Mo3Ti (P2/m), with the lattice vectors of WMo3 by PBEsol => electrical resistivity at 300 K 11.2 uOhm cm